Relaxed structures from a DFT study of a Ga vacancy near the interface of SiO2 on GaN(1-100)

They can include metastable forms and reference structures, such as a clean host or a free molecule. Learned potentials proposed many of the starting structures, and made any amorphous part.

A periodic cell (Ga79H4N80O70Si35, charge +4, net moment 1 μB), relaxed in r2SCAN:
268
Lattice="12.7344 0 0 0 10.3688 0 -0.7418 0.9081 25.2844" pbc="T T T"
N 10.857 4.68 0.402
Ga 10.879 2.716 0.563
N 1.384 4.747 0.638
N 4.572 4.829 0.63
Ga 10.913 7.941 0.613
Ga 1.385 8.051 0.576
N 10.843 9.885 0.642
N 1.458 10.03 0.599
Ga 1.392 2.787 0.654
N 7.681 4.615 0.717
Ga 7.726 8.021 0.673
Ga 4.588 2.878 0.789
Ga 4.552 8.069 0.786
N 4.615 10.015 0.83
Ga 7.712 2.702 0.939
N 7.684 9.985 0.909
Ga 12.426 5.434 1.328
Ga 12.508 0.236 1.442
Ga 9.31 5.366 1.514
Ga 2.982 5.497 1.491
N 12.501 2.183 1.56
N 9.334 7.311 1.62
N 12.542 7.367 1.586
Ga 9.336 0.212 1.701
Ga 2.979 0.287 1.657
N 2.966 2.238 1.689
N 9.391 2.155 1.726
Ga 6.146 5.432 1.657
N 2.908 7.42 1.688
N 6.148 7.372 1.699
Ga 6.14 0.277 1.828
N 6.091 2.217 1.858
N 12.449 4.768 3.304
Ga 12.468 2.798 3.373
N 2.951 4.799 3.443
N 9.312 4.783 3.426
Ga 9.328 7.981 3.435
Ga 12.474 8.032 3.384
N 12.512 9.974 3.369
Ga 2.964 2.837 3.487
Ga 9.344 2.828 3.503
Ga 6.167 8.024 3.508
Ga 2.969 8.062 3.478
N 9.34 9.934 3.525
N 2.974 10.001 3.502
Ga 6.133 2.866 3.619
N 6.077 4.82 3.575
N 6.134 9.97 3.625
Ga 1.303 5.554 3.889
Ga 1.342 0.171 4.336
Ga 10.904 5.436 4.31
Ga 7.766 0.244 4.448
Ga 10.941 0.231 4.364
N 1.335 2.192 4.368
N 10.946 2.188 4.41
Ga 7.738 5.443 4.389
Ga 4.47 5.505 4.423
N 1.353 7.364 4.407
N 4.532 7.413 4.441
N 7.755 7.384 4.433
N 10.946 7.373 4.386
Ga 4.542 0.263 4.475
N 7.759 2.202 4.46
N 4.509 2.254 4.518
Ga 1.335 2.411 6.212
Ga 10.911 2.807 6.225
N 7.716 4.793 6.24
N 10.926 4.776 6.183
Ga 1.381 7.89 6.249
Ga 10.926 8.035 6.202
N 1.393 9.883 6.233
N 10.946 9.97 6.222
Ga 7.751 2.832 6.273
Ga 4.508 2.87 6.329
Ga 4.629 7.98 6.268
Ga 7.785 8.043 6.255
N 4.551 9.925 6.293
N 7.76 9.989 6.285
N 4.325 4.978 6.514
N 2.932 2.158 7.151
N 6.126 2.238 7.175
N 9.346 2.21 7.195
N 12.493 2.165 7.17
Ga 9.293 5.433 7.174
Ga 6.215 5.482 7.243
N -0.191 7.38 7.224
N 6.195 7.402 7.205
N 9.383 7.377 7.168
Ga 2.979 10.525 7.194
Ga 12.508 10.517 7.189
Ga 6.158 10.624 7.182
Ga 9.357 10.621 7.182
Ga 12.178 5.542 7.341
N 3.099 7.02 7.277
N 3.313 5.574 7.377
N 3.098 4.979 8.658
Ga 2.991 2.848 8.939
Ga -0.213 2.808 9.015
Ga 6.197 2.847 9.027
Ga 9.357 2.84 9.048
N -0.182 4.775 8.99
N 6.228 4.801 9.024
N 9.388 4.797 9.002
Ga 9.398 8.034 9.016
N 2.982 9.919 8.998
N -0.182 9.982 9.02
N 6.168 10.004 9
N 9.377 9.984 9.002
Ga -0.155 8.054 9.131
Ga 6.197 8.065 9.052
Ga 3.011 7.987 9.159
N 1.418 2.213 9.838
N 4.561 2.221 9.852
Ga 1.383 5.517 9.876
Ga 4.685 5.497 9.923
N 7.801 7.374 9.884
Ga 4.577 10.605 9.942
Ga 7.768 10.64 9.917
N 7.762 2.225 9.971
N 10.952 2.209 9.955
Ga 7.823 5.426 9.997
Ga 10.919 5.425 10.029
N 4.615 7.414 10.018
N 10.984 7.371 9.969
Ga 1.416 10.583 9.97
Ga 10.951 10.619 9.958
N 1.427 7.418 10.087
N 1.424 4.837 11.64
Ga 4.569 2.845 11.693
Ga 1.408 2.873 11.656
N 4.572 4.803 11.662
Ga 7.807 8.047 11.692
N 4.555 9.979 11.744
N 7.749 9.99 11.698
Ga 10.964 2.848 11.823
N 7.817 4.783 11.821
N 10.937 4.795 11.825
Ga 10.986 8.013 11.828
N 1.414 9.945 11.773
N 10.972 9.959 11.752
Ga 7.735 2.842 11.86
Ga 4.607 8.053 11.926
Ga 1.45 8.038 12.115
N 2.97 2.227 12.526
N -0.13 2.152 12.607
N 6.278 7.338 12.63
Ga 9.35 10.591 12.646
N 6.104 2.15 12.725
N 9.361 2.155 12.669
Ga 3.011 5.435 12.663
Ga 6.176 5.393 12.687
N 9.35 7.423 12.676
Ga -0.179 10.556 12.735
Ga 6.165 10.56 12.709
Ga -0.169 5.378 12.755
Ga 2.987 10.628 12.764
Ga 9.367 5.447 12.871
N -0.207 7.319 12.922
N 3.12 7.375 13.123
H 9.393 2.434 13.655
O 2.866 4.454 14.134
Si 2.902 2.868 14.184
O -0.131 4.345 14.23
O 5.973 4.413 14.183
O 6.104 9.531 14.203
O 9.179 9.774 14.224
H 2.915 10.252 14.228
Si 0.055 2.757 14.266
Si 6.395 7.962 14.301
Si 9.244 8.18 14.304
O -0.171 9.596 14.279
Si 5.769 2.839 14.356
O 9.486 4.99 14.603
Si 12.189 8.064 14.566
O 1.524 2.279 14.783
O 4.281 2.358 14.825
O 7.854 7.587 14.913
O 11.646 1.921 15.027
O 5.23 7.055 14.95
Si 3.654 7.467 14.962
O 10.639 7.745 14.956
O 6.693 2.129 15.422
O 3.713 8.912 15.711
O 0.203 7.35 15.78
O 2.874 6.415 15.883
Si 9.367 4.671 16.191
O 7.904 4.093 16.511
Si 11.371 2.248 16.601
O 10.396 3.503 16.606
Si 7.288 2.651 16.841
O 8.261 1.418 17.116
O 0.05 2.664 17.241
O 9.619 5.86 17.24
Si 3.904 9.167 17.333
O 10.782 0.975 17.387
Si 0.114 7.565 17.415
Si 2.803 6.395 17.531
O 0.406 9.148 17.575
O 2.792 10.291 17.675
O 1.258 6.565 17.971
O 3.64 7.703 17.991
O 5.298 9.632 18.028
O 6.313 2.891 18.083
Si 9.367 1.018 18.186
O 3.448 5.08 18.197
O 11.483 7.269 18.197
Si 1.429 9.979 18.5
Si 10.121 6.514 18.63
Si 0.43 2.487 18.807
O 9.042 9.969 18.803
O 0.798 0.95 19.093
O 1.637 3.459 19.106
O 8.933 7.465 19.156
O 9.408 2.186 19.308
Si 3.11 3.976 19.35
O 4.145 2.748 19.363
Si 5.73 2.517 19.536
Si 5.636 9.82 19.634
O 11.928 2.923 19.731
O 1.814 8.987 19.692
Si 8.548 8.858 19.849
O 6.048 0.988 19.903
O 10.435 5.555 19.923
O 6.939 8.944 20.069
Si 10.587 2.361 20.408
O 4.311 9.505 20.54
O 6.353 3.412 20.749
O 3.157 4.595 20.837
Si 2.905 8.733 20.83
O 3.251 7.174 20.894
O 10.898 0.888 20.974
O 8.152 5.313 21.166
O 5.471 5.838 21.242
O 9.416 9.06 21.227
Si 9.749 5.035 21.297
O 10.067 3.455 21.477
Si 6.671 4.782 21.53
Si 3.866 5.851 21.509
O 12.051 8.941 21.781
Si 10.709 9.875 21.779
O 2.07 9.106 22.165
O 10.32 5.727 22.7
Si 0.581 9.245 22.773
O 3.478 5.776 23.108
O 0.302 10.833 23.119
O 6.681 4.687 23.175
O 10.522 10.37 23.319
O 2.626 0.873 23.846
O 8.205 11.04 23.83
O 5.423 11.059 23.892
O 8.249 6.635 23.987
Si 9.854 6.451 24.059
Si 1.09 1.274 24.226
Si 6.876 5.864 24.24
O 5.618 6.853 24.168
O 0.54 8.392 24.16
Si 9.747 1.019 24.251
Si 4.028 6.624 24.338
O 10.106 2.581 24.356
O 0.785 2.838 24.357
O 10.477 7.877 24.389
Si 6.853 1.171 24.532
Si 4.027 1.299 24.479
O 4.069 2.893 24.547
O 3.424 8.083 24.547
H 7.031 8.741 24.454
O 6.936 2.743 24.672
H 0.69 5.98 24.948

A periodic cell (Ga79H4N80O70Si35, charge +3), relaxed in r2SCAN:
268
Lattice="12.7344 0 0 0 10.3688 0 -0.7418 0.9081 25.2844" pbc="T T T"
N 10.86 4.682 0.411
Ga 10.879 2.715 0.576
N 4.568 4.827 0.638
Ga 10.912 7.938 0.63
Ga 1.384 8.045 0.589
N 10.842 9.884 0.65
N 1.456 10.027 0.607
Ga 1.392 2.785 0.669
N 7.679 4.611 0.724
N 1.384 4.744 0.653
Ga 7.722 8.016 0.689
Ga 4.586 2.874 0.801
Ga 4.549 8.063 0.801
N 4.613 10.011 0.838
Ga 7.71 2.699 0.95
N 7.683 9.982 0.917
Ga 12.43 5.43 1.356
Ga 12.508 0.232 1.461
Ga 9.307 5.363 1.53
Ga 2.981 5.489 1.521
N 12.499 2.18 1.569
N 9.331 7.309 1.628
N 12.54 7.365 1.594
Ga 9.334 0.209 1.713
Ga 2.978 0.28 1.674
N 2.965 2.232 1.696
N 9.39 2.153 1.733
Ga 6.141 5.426 1.679
N 2.906 7.416 1.695
N 6.146 7.367 1.709
Ga 6.137 0.27 1.842
N 6.09 2.212 1.863
N 12.454 4.766 3.318
Ga 12.471 2.795 3.388
N 2.951 4.793 3.448
N 9.311 4.779 3.432
Ga 9.325 7.976 3.449
Ga 12.482 8.024 3.403
N 12.513 9.97 3.376
Ga 2.965 2.832 3.499
Ga 9.343 2.824 3.514
Ga 2.967 8.048 3.496
Ga 6.156 8.011 3.528
N 9.339 9.93 3.531
N 2.971 9.992 3.509
Ga 6.128 2.86 3.629
N 6.074 4.814 3.58
N 6.132 9.961 3.631
Ga 1.311 5.543 3.934
Ga 10.904 5.433 4.322
Ga 1.343 0.167 4.357
Ga 10.941 0.226 4.374
N 1.334 2.19 4.376
N 10.945 2.183 4.414
Ga 7.732 5.436 4.403
N 1.348 7.361 4.417
N 7.754 7.378 4.438
N 10.944 7.369 4.39
Ga 7.763 0.238 4.457
Ga 4.539 0.254 4.488
N 4.509 2.239 4.517
N 7.758 2.196 4.463
Ga 4.464 5.48 4.475
N 4.529 7.398 4.453
Ga 1.344 2.44 6.223
Ga 10.913 2.806 6.232
N 7.708 4.793 6.249
N 10.929 4.774 6.187
Ga 10.935 8.027 6.212
N 1.393 9.883 6.236
N 10.947 9.965 6.226
Ga 7.745 2.834 6.28
Ga 4.504 2.893 6.325
Ga 1.424 7.872 6.283
Ga 4.601 7.962 6.295
Ga 7.776 8.035 6.267
N 4.549 9.919 6.297
N 7.759 9.983 6.289
N 4.346 4.951 6.487
N 2.936 2.158 7.153
N 6.123 2.232 7.171
N 9.345 2.207 7.194
N 12.495 2.164 7.168
Ga 9.288 5.431 7.176
Ga 6.163 5.472 7.238
N -0.192 7.376 7.221
N 6.192 7.401 7.207
N 9.383 7.375 7.168
Ga 2.978 10.533 7.195
Ga 12.517 10.515 7.185
Ga 6.152 10.622 7.182
Ga 9.357 10.617 7.182
N 3.085 5.47 7.256
Ga 12.209 5.532 7.33
N 3.053 7.077 7.261
N 3.086 4.961 8.685
Ga 2.983 2.883 8.932
Ga -0.212 2.807 9.013
Ga 6.191 2.849 9.021
Ga 9.356 2.839 9.046
N -0.186 4.771 8.991
N 6.236 4.798 9.026
N 9.39 4.794 9.002
Ga 9.398 8.029 9.014
Ga 6.193 8.059 9.049
N 2.982 9.916 8.996
N -0.182 9.974 9.017
N 6.168 10.002 9.001
N 9.377 9.98 9.002
Ga -0.147 8.042 9.124
Ga 3.015 7.97 9.122
N 1.417 2.204 9.835
N 4.555 2.219 9.845
Ga 1.417 5.494 9.844
Ga 4.648 5.489 9.869
N 7.803 7.374 9.883
Ga 4.57 10.605 9.933
Ga 7.765 10.638 9.912
Ga 10.955 10.614 9.95
N 7.761 2.222 9.967
N 10.951 2.205 9.953
Ga 7.816 5.423 9.985
Ga 10.927 5.422 10.018
N 4.614 7.415 10.016
N 10.986 7.368 9.967
Ga 1.42 10.58 9.96
N 1.433 7.406 10.082
Ga 1.409 2.872 11.644
N 1.422 4.835 11.631
N 4.571 4.809 11.637
Ga 4.568 2.851 11.676
Ga 7.807 8.046 11.684
N 4.556 9.98 11.74
N 7.75 9.989 11.696
N 10.973 9.957 11.748
Ga 7.735 2.843 11.85
Ga 10.965 2.846 11.815
N 7.82 4.784 11.817
N 10.937 4.793 11.821
Ga 10.987 8.01 11.818
N 1.415 9.94 11.767
Ga 4.609 8.049 11.901
Ga 1.453 8.028 12.082
N 2.972 2.227 12.52
N -0.129 2.149 12.605
Ga 3.015 5.431 12.642
N 6.279 7.34 12.627
Ga 9.351 10.59 12.637
N 6.103 2.152 12.719
N 9.361 2.154 12.665
Ga -0.162 5.376 12.736
Ga 6.167 5.392 12.659
N 9.352 7.423 12.672
Ga -0.175 10.551 12.724
Ga 6.162 10.56 12.699
Ga 2.988 10.626 12.753
Ga 9.366 5.446 12.859
N -0.204 7.318 12.915
N 3.124 7.372 13.116
H 9.393 2.434 13.649
O 2.872 4.458 14.124
Si 2.905 2.872 14.172
O -0.135 4.347 14.222
O 5.973 4.422 14.168
O 6.111 9.535 14.201
O 9.189 9.775 14.221
H 2.909 10.264 14.22
Si 0.059 2.761 14.255
Si 5.769 2.848 14.342
Si 6.397 7.964 14.29
Si 9.247 8.18 14.295
O -0.178 9.598 14.276
O 9.478 5.001 14.601
Si 12.19 8.063 14.551
O 1.527 2.29 14.782
O 4.283 2.366 14.822
Si 3.655 7.467 14.941
O 7.856 7.593 14.91
O 11.653 1.928 15.029
O 5.233 7.064 14.953
O 10.641 7.743 14.953
O 6.695 2.15 15.418
O 3.706 8.911 15.703
O 0.203 7.356 15.775
O 2.879 6.419 15.876
Si 9.364 4.685 16.185
O 7.9 4.116 16.523
Si 11.37 2.261 16.595
O 10.386 3.51 16.601
Si 7.28 2.673 16.837
O 8.251 1.44 17.127
O 0.042 2.684 17.247
O 9.628 5.867 17.243
Si 3.904 9.168 17.32
O 10.778 0.991 17.386
Si 0.116 7.571 17.405
Si 2.805 6.401 17.519
O 0.41 9.153 17.573
O 2.797 10.294 17.671
O 1.262 6.571 17.964
O 3.641 7.707 17.988
O 5.298 9.634 18.02
O 6.299 2.91 18.077
Si 9.365 1.038 18.186
O 3.448 5.087 18.195
O 11.49 7.277 18.2
Si 1.434 9.985 18.494
Si 10.126 6.524 18.63
Si 0.43 2.497 18.808
O 9.041 9.989 18.805
O 0.803 0.958 19.083
O 1.637 3.467 19.108
O 8.938 7.481 19.15
O 9.412 2.203 19.312
O 4.141 2.76 19.375
Si 3.108 3.99 19.352
Si 5.728 2.53 19.532
Si 5.635 9.829 19.624
O 11.934 2.929 19.743
O 1.817 8.997 19.691
Si 8.551 8.873 19.846
O 6.048 0.998 19.889
O 10.435 5.571 19.93
O 6.94 8.955 20.063
Si 10.589 2.371 20.415
O 4.312 9.518 20.535
O 6.357 3.419 20.746
O 3.149 4.614 20.837
Si 2.907 8.745 20.832
O 3.26 7.189 20.899
O 10.896 0.896 20.976
O 8.151 5.321 21.168
O 5.47 5.839 21.248
O 9.417 9.071 21.226
Si 9.749 5.048 21.306
O 10.07 3.468 21.481
Si 6.672 4.786 21.537
Si 3.865 5.862 21.518
O 12.051 8.952 21.784
Si 10.709 9.884 21.785
O 2.068 9.118 22.164
O 10.321 5.737 22.707
Si 0.581 9.255 22.781
O 3.472 5.783 23.113
O 0.302 10.842 23.124
O 6.683 4.683 23.179
O 10.519 10.38 23.321
O 8.203 11.039 23.837
O 2.624 0.874 23.854
O 5.42 11.06 23.899
O 8.247 6.626 23.989
Si 9.853 6.454 24.075
Si 1.088 1.276 24.241
O 5.616 6.842 24.165
O 0.541 8.4 24.164
Si 9.743 1.02 24.265
Si 6.874 5.857 24.252
O 10.099 2.583 24.363
O 0.782 2.839 24.367
Si 4.026 6.623 24.352
O 10.464 7.887 24.392
Si 6.851 1.169 24.545
Si 4.025 1.297 24.494
H 7.025 8.736 24.468
O 4.066 2.891 24.555
O 3.432 8.086 24.551
O 6.935 2.742 24.68
H 0.689 5.978 24.964

A periodic cell (Ga79H4N80O70Si35, charge +3), relaxed in r2SCAN:
268
Lattice="12.7344 0 0 0 10.3688 0 -0.7418 0.9081 25.2844" pbc="T T T"
N 10.889 4.692 0.397
Ga 10.905 2.724 0.565
Ga 1.415 2.79 0.647
N 1.404 4.748 0.633
N 4.593 4.829 0.607
Ga 10.932 7.94 0.617
Ga 1.402 8.046 0.585
N 10.858 9.888 0.631
N 1.471 10.029 0.587
N 7.721 4.61 0.683
Ga 7.744 8.017 0.666
Ga 4.611 2.874 0.773
Ga 4.566 8.062 0.782
N 4.632 10.011 0.813
Ga 7.738 2.699 0.919
N 7.708 9.982 0.887
Ga 12.523 0.241 1.443
Ga 12.464 5.434 1.366
Ga 9.337 5.363 1.515
Ga 3.002 5.485 1.509
N 12.522 2.191 1.558
Ga 6.183 5.426 1.627
N 9.351 7.309 1.614
N 12.552 7.373 1.581
Ga 9.352 0.211 1.696
Ga 2.998 0.28 1.655
N 2.987 2.232 1.665
N 9.414 2.155 1.717
N 2.924 7.416 1.671
N 6.169 7.369 1.674
Ga 6.161 0.263 1.812
N 6.121 2.201 1.822
N 12.498 4.788 3.322
Ga 12.502 2.821 3.376
N 2.987 4.803 3.404
N 9.358 4.778 3.417
Ga 9.34 7.976 3.435
Ga 12.505 8.031 3.389
N 12.521 9.983 3.355
Ga 2.998 2.846 3.469
Ga 9.368 2.825 3.498
N 6.156 4.803 3.477
Ga 2.98 8.037 3.481
Ga 6.165 7.995 3.503
N 9.356 9.932 3.516
N 2.975 9.984 3.487
Ga 6.155 2.857 3.585
N 6.161 9.943 3.596
Ga 1.365 5.543 3.993
Ga 1.352 0.22 4.309
Ga 10.942 5.442 4.313
Ga 4.561 0.242 4.435
Ga 7.773 0.229 4.435
Ga 10.956 0.236 4.354
N 1.365 2.22 4.359
N 4.54 2.19 4.449
N 7.781 2.189 4.448
N 10.973 2.194 4.409
Ga 4.555 5.441 4.417
Ga 7.764 5.42 4.37
N 1.35 7.389 4.409
N 4.546 7.382 4.421
N 7.769 7.365 4.418
N 10.957 7.381 4.386
Ga 1.382 2.481 6.209
Ga 10.934 2.83 6.218
Ga 4.588 2.863 6.247
N 4.611 4.755 6.201
N 7.771 4.789 6.234
N 10.967 4.794 6.199
Ga 1.39 8.017 6.249
Ga 7.754 8.013 6.239
Ga 10.924 8.041 6.201
N 1.34 10.008 6.193
N 10.942 9.983 6.221
Ga 7.77 2.837 6.258
Ga 4.535 7.966 6.267
N 4.587 9.945 6.253
N 7.769 9.963 6.275
N 1.644 4.896 6.467
N 2.989 2.121 7.131
Ga 6.128 5.431 7.116
Ga 9.324 5.438 7.145
Ga 2.985 10.454 7.128
Ga 6.164 10.608 7.148
N 6.174 2.191 7.177
N 9.369 2.207 7.19
N 12.519 2.213 7.178
N 2.518 5.157 7.165
N -0.212 7.419 7.215
N 6.158 7.374 7.175
N 9.371 7.383 7.167
N 2.935 7.549 7.224
Ga 9.353 10.617 7.158
Ga 12.499 10.583 7.164
Ga 12.312 5.547 7.278
Ga 2.976 2.331 8.976
Ga -0.237 2.826 9.007
Ga 6.189 2.831 8.985
Ga 9.344 2.831 9.027
N -0.233 4.801 9.025
N 6.188 4.792 8.99
N 9.361 4.788 8.998
Ga 2.956 8.026 9.042
Ga 6.18 8.043 8.979
Ga 9.368 8.034 8.994
N -0.218 9.995 9.011
N 2.959 10.03 9.04
N 6.164 9.976 8.99
N 9.359 9.985 9.001
Ga -0.211 8.072 9.07
N 1.353 2.189 9.894
N 4.598 2.184 9.895
N 7.769 7.365 9.881
Ga 7.751 10.635 9.899
Ga 10.925 10.626 9.95
N 7.748 2.224 9.97
N 10.936 2.219 9.967
Ga 7.809 5.418 9.96
Ga 10.854 5.431 10.024
N 4.557 7.434 10.008
N 10.955 7.377 9.98
Ga 1.348 10.535 10.003
Ga 4.605 10.542 9.961
Ga 1.05 5.627 10.128
Ga 4.877 5.588 10.051
N 1.39 7.461 10.117
Ga 4.558 2.842 11.702
Ga 1.377 2.869 11.688
N 4.54 4.808 11.695
Ga 7.777 8.047 11.675
N 7.723 9.99 11.695
Ga 7.717 2.84 11.841
Ga 10.937 2.853 11.824
N 1.362 4.836 11.761
N 7.783 4.786 11.815
N 10.906 4.805 11.846
Ga 10.954 8.021 11.822
N 1.379 9.95 11.818
N 4.538 9.972 11.774
N 10.948 9.967 11.758
Ga 4.569 8.055 11.925
Ga 1.418 8.054 12.148
N 2.954 2.238 12.54
N -0.162 2.163 12.639
N 6.248 7.34 12.636
Ga 9.321 10.593 12.638
N 6.089 2.153 12.735
N 9.334 2.158 12.674
Ga 2.984 5.449 12.71
Ga 6.178 5.396 12.731
N 9.318 7.428 12.68
Ga 6.154 10.559 12.715
Ga -0.222 10.566 12.758
Ga 2.967 10.633 12.776
Ga -0.256 5.384 12.865
Ga 9.33 5.452 12.868
N -0.246 7.327 12.954
N 3.093 7.383 13.146
H 9.359 2.435 13.659
Si 2.895 2.863 14.203
O 2.874 4.449 14.172
O 5.952 4.41 14.211
O 6.089 9.538 14.218
O 9.148 9.78 14.223
H 2.9 10.272 14.244
Si 0.033 2.745 14.299
O -0.174 4.333 14.316
Si 6.37 7.969 14.304
Si 9.212 8.187 14.302
O -0.208 9.61 14.306
Si 5.76 2.829 14.364
O 9.47 5.003 14.608
Si 12.149 8.08 14.587
O 1.513 2.279 14.797
O 4.274 2.343 14.838
O 7.827 7.587 14.917
O 5.208 7.059 14.958
Si 3.635 7.481 14.973
O 10.6 7.757 14.974
O 11.637 1.889 15.056
O 6.7 2.129 15.422
O 3.706 8.925 15.719
O 0.168 7.359 15.796
O 2.846 6.433 15.889
Si 9.362 4.677 16.196
O 7.897 4.104 16.521
Si 11.36 2.243 16.622
O 10.381 3.496 16.599
Si 7.288 2.656 16.843
O 8.27 1.43 17.118
O 0.042 2.674 17.248
O 9.634 5.859 17.248
Si 3.903 9.174 17.343
O 10.78 0.977 17.424
Si 0.102 7.582 17.43
Si 2.788 6.404 17.539
O 0.411 9.162 17.578
O 2.796 10.303 17.684
O 1.244 6.576 17.981
O 3.633 7.708 17.992
O 5.301 9.628 18.033
O 6.298 2.884 18.071
Si 9.356 1.023 18.206
O 3.435 5.083 18.19
O 11.471 7.297 18.214
Si 1.433 9.991 18.509
Si 10.119 6.518 18.643
Si 0.426 2.498 18.815
O 9.014 9.971 18.804
O 0.804 0.963 19.096
O 1.63 3.473 19.112
O 8.923 7.465 19.159
O 9.391 2.194 19.325
O 4.138 2.749 19.352
Si 3.109 3.982 19.352
Si 5.724 2.52 19.532
Si 5.635 9.821 19.643
O 11.916 2.93 19.726
O 1.817 8.993 19.693
O 6.045 0.991 19.897
O 10.446 5.559 19.928
Si 8.545 8.858 19.862
O 6.936 8.943 20.083
Si 10.583 2.361 20.416
O 4.307 9.511 20.54
O 6.357 3.42 20.728
O 3.17 4.6 20.834
Si 2.907 8.728 20.834
O 10.904 0.879 20.945
O 3.264 7.171 20.859
O 8.166 5.308 21.153
O 5.485 5.842 21.213
O 9.427 9.062 21.225
Si 9.764 5.041 21.311
O 10.077 3.457 21.485
Si 6.682 4.786 21.521
Si 3.883 5.859 21.503
O 12.062 8.944 21.773
Si 10.722 9.878 21.78
O 2.074 9.087 22.165
O 10.352 5.734 22.696
Si 0.587 9.246 22.781
O 3.493 5.793 23.09
O 0.324 10.838 23.103
O 6.685 4.681 23.155
O 10.546 10.396 23.304
O 2.641 0.876 23.83
O 8.226 11.039 23.806
O 8.274 6.616 23.937
O 5.442 11.063 23.875
Si 9.878 6.458 24.064
O 5.641 6.844 24.135
Si 1.105 1.274 24.225
Si 6.901 5.859 24.224
O 0.543 8.395 24.16
Si 9.76 1.028 24.253
O 0.791 2.837 24.344
Si 4.05 6.627 24.334
O 10.117 2.59 24.35
O 10.469 7.902 24.366
H 7.073 8.729 24.447
Si 6.875 1.169 24.518
Si 4.044 1.296 24.472
O 4.088 2.891 24.524
O 3.459 8.093 24.523
O 6.974 2.741 24.648
H 0.698 5.988 24.946
